Computed values

r²SCAN predicts that Ba2Au4Zn3Ge (barium gold zinc germanide) (No. 115) has a permittivity at 633 nm (ε1) of -16 and a permittivity at 633 nm (ε2) of 22.
r²SCAN predicts that ScAuGe (scandium gold germanide) (No. 62) has a resistivity times mean free path along worst axis of 302 ×10⁻¹⁶ Ω m².